Task: estimate the RPBE//rev-vdW-DF2 result for the dissociation of adsorbed CO₂ into adsorbed CO and O on CH-precovered Ir(111) (3.9 CH per nm²) (1.03 nm² cell) (remark: not checked against measurements).
Answer: reaction energy (each species adsorbed separately) 0.18 eV

Q: What does optB88-vdW//r2SCAN+rVV10 give for the reaction MoOF3* + H2 → MoHOF2* + HF on amorphous Si3N4 with 4.3 NH2 and 4.3 NH per nm², carrying the product of N-H* + MoOF4 → N-MoOF3* + HF (1.16 nm² cell) (remark: not checked against measurements; its edge-sharing tetrahedra may be unusually reactive; one patch of a glass that a learned potential made; the slab has a lower form)?
A: The reaction energy (from the separated reactants to the adsorbed products) is 0.75 eV, the reaction energy (from the separated reactants to the separated products) is 1.25 eV and the desorption energy of the gaseous product is 0.50 eV.

Q: What does RPBE//rev-vdW-DF2 give for the reaction NbCp(CO)2* → NbCp(CO)* + CO* on Si-terminated NbSi2(10-12) (remark: this method puts whole depositions too far uphill; the surface itself rearranges)?
A: The reaction energy (each species adsorbed separately) is -0.46 eV.

Q: What does r2SCAN+rVV10//rev-vdW-DF2 give for the reaction SiH₃SiH* → SiH₃* + SiH* on Si-terminated PtSi(011) (axes b < a < c) (remark: not checked against measurements)?
A: The reaction energy (each species adsorbed separately) is -0.57 eV.

Task: estimate the HSE06-D3(BJ)//r2SCAN+rVV10 with a ωB97M-V cluster correction result for the reaction H* + H* → H2(g) (recombinative desorption) with one atom from each of two neighbouring top atoms that aren't dimerised (GeH-H and GeH-H) on H-covered Si(001)-2×1, with its top three layers of Ge (2.36 nm² cell) (remark: not checked against measurements).
Answer: reaction energy (to the separated products) 0.02 eV, reaction energy (to the adsorbed products, before desorption) -0.03 eV and desorption energy of the gaseous product 0.05 eV

Task: estimate the r2SCAN+rVV10//rev-vdW-DF2 result for the reaction Ta(CH3)3Cl2* + H* → Ta(CH3)2Cl2* + CH4* on N-terminated ε-TaN(10-11) (remark: this method puts whole depositions too far uphill).
Answer: reaction energy (each species adsorbed separately) -0.30 eV

Task: estimate the r2SCAN+rVV10 result for the reaction HfCl4 → HfCl3* + Cl* at a full inhibitor layer of CF3COOH (bound by CF3COOH → C2OF3* + O* + ½ H2; 3.4 per nm²) on clean W(110) (1.48 nm² cell) (remark: not checked against measurements).
Answer: reaction energy (from the separated reactants to the adsorbed products) -1.86 eV

Q: What does RPBE//rev-vdW-DF2 give for the surface reaction CH₃NH_ads → CH₃_ads + NH_ads at the Co/Si-terminated (110) surface of CoSi₂ (remark: not checked against measurements)?
A: The reaction energy (each species adsorbed separately) is -0.23 eV.

Task: estimate the ωB97M-V//r2SCAN+rVV10 result for the ligand transfer F* + Si(CH3)4 → CH3* + SiF(CH3)3, which hands CH3 to a top Al atom (originally bonded to 3 O and 3 F) on fluorinated α-Al2O3(0001), with 15.3 F per nm² (1.37 nm² cell) (remark: not checked against measurements; a surface atom is also pulled from its site; the product has a lower form).
Answer: reaction energy (from the separated reactants to the separated products) 2.52 eV and desorption energy of the gaseous product 0.84 eV

Task: estimate the rev-vdW-DF2 result for CH₃C(CH)O(a) → CH₃CO(a) + CH(a) on the ruthenium (0001) surface (remark: not checked against measurements).
Answer: reaction energy (each species adsorbed separately) -0.24 eV

Task: estimate the r2SCAN+rVV10//rev-vdW-DF2 result for SiH₂Cl(a) → SiHCl(a) + H(a) on the Ni(111) facet (remark: not checked against measurements).
Answer: reaction energy (each species adsorbed separately) -0.04 eV

Q: What does optB88-vdW//rev-vdW-DF2 give for SiH₂Cl₂(a) → SiH₂Cl(a) + Cl(a) on the Rh(211) facet (remark: not checked against measurements; a bond is so stretched that an adsorbate may be little more than its pieces)?
A: The reaction energy (each species adsorbed separately) is -2.05 eV.

Task: estimate the r2SCAN+rVV10 result for the reaction SiMe2(NMe2)2 → SiMe2(NMe2)* + NMe2* (SiMe2(NMe2)2 = bis(dimethylamino)dimethylsilane) on disordered RuO2 layer on Ru(0001), with 3.8 OH per nm² (a model of ruthenium's native oxide) (1.57 nm² cell) (remark: not checked against measurements; one patch of a glass that a learned potential made).
Answer: reaction energy (from the separated reactants to the adsorbed products, with the surface annealed) -2.29 eV

Task: estimate the RPBE//r2SCAN+rVV10 result for the reaction Mo(MeCp)(CO)2(NO) → O* + C8H7MoNO2* (Mo(MeCp)(CO)2(NO) = dicarbonyl(methylcyclopentadienyl)(nitrosyl)molybdenum) on bare Mo(110) (1.12 nm² cell) (remark: not checked against measurements).
Answer: reaction energy (from the separated reactants to the adsorbed products, with the surface annealed) -7.09 eV

Task: estimate the r2SCAN+rVV10//rev-vdW-DF2 result for the reaction Ti(NH2)CpCl3* → TiCpCl3* + NH2* on N/Ti-terminated TiN(100) (remark: this method puts whole depositions too far uphill).
Answer: reaction energy (each species adsorbed separately) 1.26 eV

Task: estimate the optB88-vdW//rev-vdW-DF2 result for the reaction SiCH3* + H* → CH4* + Si* on Si-terminated C49-TiSi2(021) (axes a < c < b) (remark: not checked against measurements).
Answer: reaction energy (each species adsorbed separately) 0.44 eV